* SnGe in R-3m, #166, (0001) face, 14.3 Å film, hydrogen-capped: GGA-PBEsol CBM depth below vacuum 4.55 eV